DFT results

Crystal; Symmetry; Case; Functional; Remark; Result
O2 adsorbed on Ru/Si-terminated CsCl-type RuSi(110) precovered with 13.4 O per nm²; -; slab area 0.97 × 10⁻¹⁴ cm² per cell; RPBE//rev-vdW-DF2; "the same calculation in rev-vdW-DF2 missed its lab check on clean surfaces; the surface itself rearranges; the layer rearranges into a higher form than its reference, and a lower one may exist; an adsorbed state may be short-lived; it may split as it lands; the layer has a lower arrangement that the search missed; may include a further rebuilding of the surface"; adsorption energy E_ads (negative = bound) -1.41 eV
oxidation of the Si-Si linkage in SiH(OH)2-SiH3 (a molecular model of silicon) in aqueous media with H2O2 as the oxidant; -; explicit solvation by 3 extra H2O, etchant conc. 1 M, nonconcerted oxidation, alternate mechanism to the lowest found; LC-ωPBE-D3(BJ)/SMD//B3LYP-D4; this method missed its lab check; Δ‡G at 25 °C (greatest increase from the reactants or any preceding local minimum) 120.4 kJ/mol
HfSiO4; I41/amd; N on O's site next to interstitial H, charge -1, spin 1/2, about C1 symmetry, nucleus: O with 1 Si at 1.60 Å and 2 Hf at 2.18 to 2.22 Å, 2.18 Å from the atom with the most spin; PBEsol on HSE06 geometries; "this charge is never the stable one; not a gapped ground state in this method"; "isotropic hyperfine parameter a for ¹⁷O 5.20 MHz; ¹⁷O dipolar hyperfine coupling T (A∥ = a_iso + 2T) -0.85 MHz; local spin population from Voronoi analysis 0.026 electrons"
monoclinic Ga2O3; -; copper-for-gallium substitution, defect density 1e20 cm⁻³, oct. Ga site, charge state 0, 2S = 2; HSE06 (partly with r2SCAN force constants) + T-matrix and Boltzmann transport; "the same calculation in r2SCAN missed its lab check; leaves out scattering by the defect's spin or reorientation; the longest shear waves are probably too slow"; average defect scattering rate of 1 THz phonons from the force-constant difference alone 0.055 ns⁻¹
gaseous CH3CH2CH2CH2CH2CH2CH2CHSH; -; -; ωB97M-V//ωB97X-D3(BJ); not checked against measurements; adiabatic ionisation energy 6.58 eV
a-InGaZnO4 (low density, 5.24 g/cc); -; "O atom (bonded to 2 Ga and 1 Zn; 3.11 Å from the defect) at an O vacancy holding one H (charge -1; as H on metal; the missing O was bonded to 1 Ga and 2 Zn; nearest metals Zn at 1.3 Å, Zn at 1.6 Å, Ga at 1.7 Å, In at 3.1 Å and Zn at 3.5 Å)"; r2SCAN; "not checked against measurements; a learned potential made the glass; metals trap two of the electrons, and in HSE06 such forms are almost never as stable as charge +1; without the cell's charged background, about 0.2 eV higher per unit of positive charge; with the core hole its sign may differ"; "ΔE_B(O 1s, initial state) with respect to the pristine-film O average -0.28 eV; O 1s binding energy shift without final-state effects, relative to the same atom in the absence of the defect -0.07 eV"
second transition state in the aqueous cleavage of the Si-O bond of Si(CH2NH2)(OH)2-OSiH3 (a cluster model of a low-k film or a silane's monolayer) by HF2⁻; -; "3 further explicit waters, etchant at 1 mol/L, associative path; at this point: Si-O breaks"; ωB97M-V/SMD//B3LYP-D4; -; "Si–O(leaving group) Wiberg bond index 0.20; partial charge on the central Si from IAO population analysis 1.85 e; IAO charge q(O) of the leaving atom -1.06 e"
gas-phase dissociation nBuSH → nPr + CH2SH; -; parent molecule: 1-butanethiol; r2SCAN-D4//ωB97X-D3(BJ); not checked against measurements; bond dissociation energy (BDE) at 0 K 3.10 eV
reaction TaNCl* → TaN* + Cl* on N-terminated ε-TaN(10-11); -; -; harmonic transition-state theory on optB88-vdW//rev-vdW-DF2; the same calculation in rev-vdW-DF2 missed its lab check on barriers; "decadic logarithm of the forward rate coefficient in s⁻¹ at 200 °C 7.4; decadic logarithm of the forward rate coefficient in s⁻¹ at 300 °C 8.3; decadic logarithm of the forward rate coefficient in s⁻¹ at 400 °C 8.9; base-10 logarithm of the per-site reverse rate constant in s⁻¹ at 300 °C and unit coverages 9.2"
gaseous SnMe3(iPr); -; name: isopropyltrimethyltin; ωB97X-D3(BJ); -; zero-point energy 5.497 eV
the gas-phase dissociative electron attachment e⁻ + Ga(acac)2 → Ga(acac) + acac⁻; -; acac: acetylacetonato; r2SCAN-D4//ωB97X-D3(BJ); not checked against measurements; E_th (thermochemical, 0 K) -0.51 eV
amorphous TiO2 with 4.1 OH per nm²; -; "reaction O-H* + HfCl4 → O-HfCl3* + HCl at a full inhibitor layer of trimethoxy(propyl)silane (bound by Si(nPr)(OMe)3 + H* → SiC5H13O2* + CH4O; 2.0 per nm²), 1.46 nm² cell"; ωB97M-V//r2SCAN+rVV10; "not checked against measurements; from a constrained structure, not a true saddle; one patch of a glass that a learned potential made; the top may be a constrained point on the way into the layer"; "transition-state energy referenced to the reactants at infinite separation -0.67 eV; ΔE‡ shift of the TS level by the inhibitor (inhibited − uninhibited, best site on each) 0.77 eV"